First-principles data

amorphous Ga-Zn oxide (Ga:Zn = 1:2), O atom (of a hydroxyl; neighbours Zn at 1.97 Å (which has 4 O), Zn at 2.07 Å (4 O), Zn at 2.08 Å (4 O); H at 0.973 Å; 0.97 Å from the defect) at interstitial H (charge +1; as a hydroxyl; nearest metals Zn at 2.5 Å, Zn at 2.5 Å, Zn at 2.5 Å, Zn at 2.8 Å and Zn at 2.8 Å), 1 eV broadening, energy scale calibrated to ZnO's measured peak
functional: LAK with a full core hole on r2SCAN geometries
remark: such values missed their lab check; a learned potential made the glass
oxygen K-edge photoabsorption onset (defined by σ reaching 0.25 Mb): 534.18 eV
O K-edge XAS centroid (528–548 eV): 539.22 eV
X-ray absorption peak energy Ep (O K edge, 1st of 4 peaks): 536.0 eV
hν at the 2nd of 4 O K-edge absorption maxima: 538.5 eV
hν at O K-edge XAS peak 3 of 4: 541.3 eV
E_peak (O K-edge XAS, peak 4 of 4): 544.5 eV

low-density non-crystalline InGaZnO4 (mass density 5.53 g/cm³), O atom (neighbours Zn at 2.02 Å (which has 5 O), Zn at 2.06 Å (4 O), In at 2.17 Å (5 O), In at 2.22 Å (6 O)), pristine structure from quench run 6, 1 eV line broadening, absolute energy scale set by the measured peak of ZnO
functional: LAK with a full core hole on r2SCAN geometries
remark: such values missed their lab check; a learned potential made the glass
oxygen K-edge photoabsorption onset (defined by σ reaching 0.25 Mb): 531.75 eV
O K-edge XAS centroid (528–548 eV): 538.05 eV
X-ray absorption peak energy Ep (O K edge, 1st of 3 peaks): 534.3 eV
hν at the 2nd of 3 O K-edge absorption maxima: 538.1 eV
hν at O K-edge XAS peak 3 of 3: 541.7 eV

amorphous Ga2O3 (a-Ga2O3), O atom (neighbours Ga at 1.81 Å (which has 4 O), Ga at 1.83 Å (4 O)), pristine structure from quench run 5, 1 eV line broadening, absolute energy scale set by the measured peak of ZnO
functional: r2SCAN with a full core hole
remark: such values missed their lab check; a learned potential made the glass
oxygen K-edge photoabsorption onset (defined by σ reaching 0.25 Mb): 532.48 eV
O K-edge XAS centroid (528–548 eV): 538.45 eV
X-ray absorption peak energy Ep (O K edge, 1st of 4 peaks): 534.5 eV
hν at the 2nd of 4 O K-edge absorption maxima: 537.0 eV
hν at O K-edge XAS peak 3 of 4: 539.9 eV
E_peak (O K-edge XAS, peak 4 of 4): 546.4 eV

non-crystalline In-Zn oxide of metal composition In:Zn = 2:1, O atom (neighbours Zn at 1.92 Å (which has 3 O), In at 2.06 Å (6 O), In at 2.09 Å (4 O); 2.63 Å from the defect) at an O vacancy (charge +2; the missing O was bonded to 3 In; nearest metals In at 2.4 Å, In at 2.5 Å, Zn at 2.8 Å, In at 3.2 Å and In at 3.4 Å), convolved with a 1 eV broadening function, energies calibrated on the observed peak of ZnO
functional: LAK with a full core hole on r2SCAN geometries
remark: such values missed their lab check; a learned potential made the glass
oxygen K-edge photoabsorption onset (defined by σ reaching 0.25 Mb): 531.17 eV
O K-edge XAS centroid (528–548 eV): 538.15 eV
X-ray absorption peak energy Ep (O K edge, 1st of 3 peaks): 532.3 eV
hν at the 2nd of 3 O K-edge absorption maxima: 536.1 eV
hν at O K-edge XAS peak 3 of 3: 540.8 eV